O-site Cl in amorphous Ga-Zn mixed oxide ([Ga]:[Zn] = 5:1), at an O site with original Ga–O bond lengths of 1.85, 1.85 and 1.89 Å by HSE06 hybrid DFT (remark: a learned potential made the glass; not checked against measurements; one site in one model; a lower form of another sort isn't counted) => reaction energy for filling the oxygen vacancy with ½Cl2 (charge state 0 → +1, Fermi level at the CBM, negative if favorable) 0.05 eV, reaction energy for filling the oxygen vacancy with ½Cl2 (charge state +2 → +1, Fermi level at the CBM, negative if favorable) -0.29 eV
O-site F in amorphous In-Zn mixed oxide ([In]:[Zn] = 1:2), at an O site originally bonded to Zn at 1.95 Å, In at 2.15 Å, In at 2.23 Å, Zn at 2.46 Å, In at 2.48 Å by HSE06 hybrid DFT (remark: a learned potential made the glass; not checked against measurements; one site in one model) => reaction energy for filling the oxygen vacancy with ½F2 (charge state 0 → +1, Fermi level at the CBM, negative if favorable) -5.43 eV, reaction energy for filling the oxygen vacancy with ½F2 (charge state +2 → +1, Fermi level at the CBM, negative if favorable) -3.71 eV